DFT results

Q: What does r2SCAN give for Ag3TeS (P-1)?
A: The number of electrons in occupied 3p states per S atom is 4.9 and the occupied S 3p band center relative to the Fermi level is -2.76 eV.

Task: estimate the r2SCAN+rVV10 result for VSe4I (C2/c).
Answer: number of electrons in occupied 3d states per V atom 3.9, occupied V 3d band center relative to the Fermi level -2.24 eV, number of electrons in occupied 4p states per Se atom 4.2, occupied Se 4p band center relative to the Fermi level -3.55 eV, number of electrons in occupied 5p states per I atom 5.1 and occupied I 5p band center relative to the Fermi level -2.36 eV

Task: estimate the r2SCAN result for SrAg5 (P6/mmm).
Answer: number of electrons in occupied 4d states per Ag atom 9.9 and occupied Ag 4d band center relative to the Fermi level -4.92 eV

Task: estimate the r2SCAN result for BaRh3BAs (Cmcm).
Answer: number of electrons in occupied 4s states per As atom 1.6, occupied As 4s band center relative to the Fermi level -12.03 eV, number of electrons in occupied 4p states per As atom 3.6 and occupied As 4p band center relative to the Fermi level -4.38 eV